Simulation summary

We ran r2SCAN+D3(BJ) on O4 Sc2 Sr1 [C2/m, monoclinic] and found that its mean distance from the Sc site to its 4 nearest neighbours is 2.083 Å.
We ran r2SCAN on Al5 In2 N8 Sc1 [Cm, monoclinic] and found that its mean distance from the Sc site to its 4 nearest neighbours is 2.065 Å.
When Cu1 Hg2 Sc1 Se4 [Cm, monoclinic] is calculated with r2SCAN, the mean distance from the Sc site to its 4 nearest neighbours is 2.605 Å.